{"compound": "lanthanum indium antimonide (La6In2Sb)", "space_group": "P-62m, No. 189", "method": "DFT (PBEsol)", "remark": "without LO-TO splitting", "ω_max(Γ) [cm⁻¹]": 144}
{"compound": "intermetallic Nb2PtGa3", "space_group": "P6_3/mmc, No. 194", "method": "DFT (PBEsol)", "remark": "without LO-TO splitting", "ω_max(Γ) [cm⁻¹]": 329}
{"compound": "cadmium tin telluride (CdSn4Te5)", "space_group": "I4/m, No. 87", "method": "DFT (PBEsol)", "remark": "without LO-TO splitting", "ω_max(Γ) [cm⁻¹]": 110}
{"compound": "intermetallic Sc4AgZn5", "space_group": "P4/mmm, No. 123", "method": "MACE-MPA-0 (machine-learned potential)", "remark": "without LO-TO splitting", "ω_max(Γ) [cm⁻¹]": 176}
{"compound": "Ir6Al2B", "space_group": "Fm-3m", "method": "DFT (PBEsol)", "remark": "without LO-TO splitting", "ω_max(Γ) [cm⁻¹]": 758}
{"compound": "Ga4AlPSb4", "space_group": "R3m, No. 160", "method": "PET-OMAD-S (machine-learned potential)", "remark": "without LO-TO splitting", "ω_max(Γ) [cm⁻¹]": 410}
{"compound": "intermetallic Fe4Ni", "space_group": "R-3m, No. 166", "method": "MACE-MPA-0 (machine-learned potential)", "remark": "without LO-TO splitting", "ω_max(Γ) [cm⁻¹]": 205}
{"compound": "barium thorium silver selenide (Ba2ThAg2Se5)", "space_group": "C2/m, No. 12", "method": "PET-OMat-S (machine-learned potential)", "remark": "without LO-TO splitting", "ω_max(Γ) [cm⁻¹]": 180}
{"compound": "intermetallic Pt2AuZn6", "space_group": "C2/m, No. 12", "method": "DFT (PBEsol)", "remark": "without LO-TO splitting", "ω_max(Γ) [cm⁻¹]": 196}
{"compound": "titanium tungsten phosphide (TiWP2)", "space_group": "P-3m1, No. 164", "method": "SevenNet-l3i5 (machine-learned potential)", "remark": "without LO-TO splitting", "ω_max(Γ) [cm⁻¹]": 398}
{"compound": "CuNb2O6", "space_group": "P-1", "method": "DFT (PBEsol)", "remark": "not the ground state; without LO-TO splitting", "ω_max(Γ) [cm⁻¹]": 845}
{"compound": "intermetallic CaY5Ru4", "space_group": "P4/mmm, No. 123", "method": "DFT (PBEsol)", "remark": "without LO-TO splitting", "ω_max(Γ) [cm⁻¹]": 223}
{"compound": "intermetallic WRu2Al", "space_group": "Fm-3m, No. 225", "method": "DFT (PBEsol)", "remark": "without LO-TO splitting", "ω_max(Γ) [cm⁻¹]": 315}
{"compound": "HfSe5", "space_group": "Cmcm", "method": "BEEF-vdW", "remark": "without LO-TO splitting", "ω_max(Γ) [cm⁻¹]": 286}
{"compound": "HfPdCuSi2", "space_group": "I-4m2", "method": "PET-OMat-S (machine-learned potential)", "remark": "without LO-TO splitting", "ω_max(Γ) [cm⁻¹]": 518}
{"compound": "intermetallic CoPt2Ni3", "space_group": "Cm, No. 8", "method": "DFT (PBEsol)", "remark": "without LO-TO splitting", "ω_max(Γ) [cm⁻¹]": 283}
{"compound": "Sc4IrCu2In", "space_group": "R-3m", "method": "DFT (PBEsol)", "remark": "without LO-TO splitting", "ω_max(Γ) [cm⁻¹]": 250}
{"compound": "intermetallic Zr4TiIn3", "space_group": "I4/mmm, No. 139", "method": "PET-OMAD-S (machine-learned potential)", "remark": "without LO-TO splitting", "ω_max(Γ) [cm⁻¹]": 214}
{"compound": "Ni2GeSi", "space_group": "Pmc2_1, No. 26", "method": "DFT (PBEsol)", "remark": "without LO-TO splitting", "ω_max(Γ) [cm⁻¹]": 382}
{"compound": "zirconium niobium carbide (Zr5NbC6)", "space_group": "C2/m, No. 12", "method": "DFT (PBEsol)", "remark": "without LO-TO splitting", "ω_max(Γ) [cm⁻¹]": 678}
{"compound": "intermetallic NbRhNi2", "space_group": "Pmmn, No. 59", "method": "DFT (PBEsol)", "remark": "without LO-TO splitting", "ω_max(Γ) [cm⁻¹]": 260}
{"compound": "MnFeB2", "space_group": "Amm2", "method": "PET-OMat-S (machine-learned potential)", "remark": "without LO-TO splitting", "ω_max(Γ) [cm⁻¹]": 737}
{"compound": "intermetallic Fe3CoNi3", "space_group": "R3m, No. 160", "method": "MACE-MPA-0 (machine-learned potential)", "remark": "without LO-TO splitting", "ω_max(Γ) [cm⁻¹]": 260}
{"compound": "gold tin antimonide (AuSnSb2)", "space_group": "Cmmm, No. 65", "method": "PET-OMat-S (machine-learned potential)", "remark": "without LO-TO splitting", "ω_max(Γ) [cm⁻¹]": 131}
{"compound": "Zn3STe2", "space_group": "Imm2, No. 44", "method": "SevenNet-0+D3(BJ) (machine-learned potential)", "remark": "without LO-TO splitting", "ω_max(Γ) [cm⁻¹]": 249}
{"compound": "intermetallic Zr6Ga2Al", "space_group": "P-62m, No. 189", "method": "DFT (PBEsol)", "remark": "without LO-TO splitting", "ω_max(Γ) [cm⁻¹]": 364}
{"compound": "scandium zirconium telluride (ScZrTe)", "space_group": "P4/nmm, No. 129", "method": "DFT (PBEsol)", "remark": "without LO-TO splitting", "ω_max(Γ) [cm⁻¹]": 260}
{"compound": "barium calcium zinc phosphide (BaCaZnP2)", "space_group": "Cmc2_1, No. 36", "method": "PET-OMat-S (machine-learned potential)", "remark": "without LO-TO splitting", "ω_max(Γ) [cm⁻¹]": 276}
{"compound": "ScMnGe", "space_group": "P4/nmm", "method": "DFT (PBEsol)", "remark": "without LO-TO splitting", "ω_max(Γ) [cm⁻¹]": 288}
{"compound": "NbWS3Se", "space_group": "P2_1/m, No. 11", "method": "rVV10", "remark": "without LO-TO splitting", "ω_max(Γ) [cm⁻¹]": 379}
{"compound": "intermetallic VCo3Ga2", "space_group": "P4/mmm, No. 123", "method": "DFT (PBEsol)", "remark": "without LO-TO splitting", "ω_max(Γ) [cm⁻¹]": 302}
{"compound": "intermetallic TaFePt2", "space_group": "I4/mmm, No. 139", "method": "DFT (PBEsol)", "remark": "without LO-TO splitting", "ω_max(Γ) [cm⁻¹]": 224}